With r²SCAN, we obtain for MnPd4Ag in P4/mmm a volume of 15.2 Å³ per atom.
Calculations on TcMoP2 in P-6m2, hexagonal with r²SCAN yield a volume of 14.2 Å³ per atom.
With r²SCAN, we obtain for Ti7B10C2 in Immm, orthorhombic a volume of 8.7 Å³ per atom.
Calculations on Ta2ZrGe3 in Pnma, orthorhombic with r²SCAN yield a volume of 17.2 Å³ per atom.